Calculated properties

LiRh3 (Imm2), averaged over orientations, single crystal with fully diffuse surfaces by r²SCAN + a Boltzmann size-effect model (remark: not checked against measurements; its bulk resistivity comes from a calculation that missed its lab check) => thin-film resistivity at 295 K (5 nm thick) 20.4 μΩ cm, thin-film resistivity at 295 K (10 nm thick) 16.5 μΩ cm, thin-film resistivity at 295 K (20 nm thick) 14.5 μΩ cm, thin-film resistivity at 295 K (50 nm thick) 13.4 μΩ cm